In₂Ga₃Al₂P₇ [R3m] by GGA-PBEsol => calculated E_g (direct) 0.939 eV
InGa3P3As [R3m] by GW (G0W0 from HSE06) => calculated E_g (direct) 1.443 eV
HfSnS₄ [I4̄] by HSE => calculated E_g (direct) 2.725 eV
ordered Ba₂Se₀.₅S₂.₅ [Cm] by HSE => calculated E_g (direct) 2.922 eV